Computed values

Ca2ScMoO6 (space group C2/m) was studied in HISS, where its largest atomic spin magnetic moment equals 0.623 μB.
BaCoTe2O8 (100) (space group C2/m) (thickness t = 8.4 Å) was studied in HISS, where its largest atomic spin magnetic moment equals 1.885 μB.
Within HISS, a neutral Ni vacancy (site 1 of 2) in FePdNi6 (space group P-6m2) (24-atom cell) is found to have a largest atomic spin magnetic moment of 3.382 μB.
A neutral Mo vacancy in TiMo2NbS8 (space group Imm2) (supercell of 24 atoms) was studied in r²SCAN+D3(BJ), where its largest atomic spin magnetic moment equals 0.416 μB.
SrCaRuCuO6 (space group R3) was studied in WC, where its largest atomic spin magnetic moment equals 0.851 μB.
Within HSE12, the (010) surface of LiAg3Ru2O6 (space group C2/m) (8.9 Å film) is found to have a largest atomic spin magnetic moment of 0.948 μB.
Within r2SCAN, Re substituting for Te in alpha-TeO2 (space group P41212) (1 in 8) (remark: doubtful: the result may have an error that comes from the set-up or the analysis) is found to have a largest atomic spin magnetic moment of 1.645 μB.
A slab model of the (100) surface of Ca2CuFeO3S (thickness: approx. 8 Å) was studied in HSE12s, where its largest atomic spin magnetic moment equals 4.253 μB.